Formula  Space group  System  Functional  Remark  Equilibrium charge state q at the dislocation core for EF = E_VBM + Eg/2 [e]  Lowest-formation-energy charge state in the bulk crystal, EF at midgap [e]  Fermi level above the bulk VBM at which the defect at the core changes between charge states +1 and -1 [eV]  0/-1 charge-state transition energy in the bulk crystal, away from the dislocation, referenced to the bulk valence band edge [eV]
GaP  F-43m, no. 216  Si substituting for P at an undissociated screw dislocation, Burgers vector 1/2⟨110⟩, line along ⟨110⟩, core structure: glide set, reconstructed with a double period, one defect per 15.4 Å of line  HSE06 on r2SCAN geometries  not checked against measurements  -1  -1  0.75  0.14